Calculated properties

At the vdW-DF-cx level, arsenic replacing tellurium (site 4 of 4) in WMo3Se4Te4 (Pm) (As doping level: 12.5%) (remark: doubtful) shows a net spin moment of the cell of 0.226 μB and a largest spin moment on one atom of 0.042 μB.
According to PBEsol, bismuth replacing germanium in GeSiO4 (C2) (substitution level 1/6) has a net spin moment of the cell of 1 μB and a largest spin moment on one atom of 0.175 μB.
At the r2SCAN+rVV10 level, bromine replacing selenium in 2H-tungsten(IV) selenide (6.25% Br doping, +1% biaxial strain in the (0001) plane) (remark: doubtful) shows a net spin moment of the cell of 0.125 μB and a largest spin moment on one atom of 0.038 μB.
At the RPBE level, chlorine replacing sulfur in HfSSe (P3m1) (substitution level 1/9) (remark: doubtful) shows a net spin moment of the cell of 0.411 μB and a largest spin moment on one atom of 0.053 μB.
At the PBEsol level, zinc replacing nickel in CoNiAl2 (C2/m) (+0.5% (001) epitaxial strain, dopant fraction 1/8) (remark: doubtful) shows a net spin moment of the cell of 1.01 μB.
At the PBE level, a neutral yttrium vacancy in LaYAlGaO6 (R3) (40 atoms/cell) shows a net spin moment of the cell of 2.925 μB and a largest spin moment on one atom of 0.287 μB.
At the r2SCAN level, scandium replacing zirconium (4-fold site) in Zr3GeO8 (I-42m) (substitution level 1/6) shows a net spin moment of the cell of 0.999 μB and a largest spin moment on one atom of 0.113 μB.
According to PBEsol, neutral copper at an interstitial site in beta-cristobalite silicon dioxide (I-42d) (+1% biaxial strain in the (001) plane, 24-atom supercell) has a net spin moment of the cell of 0.940 μB and a largest spin moment on one atom of 0.260 μB.
At the LDA (VWN) level, As substituting for S (site 2 of 4) in HfSn3S8 (P2/m) (12.5% As) (remark: doubtful) shows a net spin moment of the cell of 0.000 μB and a largest spin moment on one atom of 0.000 μB.
At the PBE level, Ge substituting for P in cristobalite-type BPO4 (I-4) (1 in 5) shows a net spin moment of the cell of 1 μB and a largest spin moment on one atom of 0.143 μB.
According to r2SCAN, germanium replacing antimony in hexagonal trisodium antimonide (P63/mmc) (substitution level 1/6) has a net spin moment of the cell of 1 μB and a largest spin moment on one atom of 0.231 μB.
According to PBEsol, scandium replacing zirconium in Zr3Ge3N8 (R3) (substitution level 1/6) has a net spin moment of the cell of 0.999 μB and a largest spin moment on one atom of 0.305 μB.